First-principles data

When Si on B's site next to a vacancy of B in h-BN (P63/mmc) (at the measured lattice, charge -1, spin 1/2, about C1 symmetry) is calculated with DD-PBE0 on HSE06 geometries, the summed spin population Σρ(B) is 0.01 electrons, the summed spin population Σρ(N) is 0.99 electrons and the summed spin population Σρ(Si) is 0.00 electrons.
When the complex formed by B on the Mg site and Na on the Mg site (B<sub>Mg</sub>–Na<sub>Mg</sub>) in cubic Mg1 O1 (Fm-3m) (charge -1, spin 1/2, about Cs symmetry) is calculated with PBEsol on HSE06 geometries, the summed spin population Σρ(B) is 0.51 electrons, the summed spin population Σρ(Mg) is 0.16 electrons, the summed spin population Σρ(Na) is 0.01 electrons and the summed spin population Σρ(O) is 0.32 electrons.
We ran HSE06 on the complex formed by substitutional B and substitutional Mg (B<sub>C</sub>–Mg<sub>C</sub>) in cubic diamond (C) (charge +1, spin 1, about C3v symmetry) and found that its summed spin population Σρ(B) is 0.00 electrons, its summed spin population Σρ(C) is 1.89 electrons and its summed spin population Σρ(Mg) is 0.12 electrons.
When the complex formed by B on the Si site and a C-on-Si antisite defect (B<sub>Si</sub>–C<sub>Si</sub>) in 3C-SiC (3C polytype, charge 0, spin 1/2, about Cs symmetry) is calculated with r2SCAN on HSE06 geometries, the summed spin population Σρ(B) is 0.02 electrons, the summed spin population Σρ(C) is 0.93 electrons and the summed spin population Σρ(Si) is 0.05 electrons.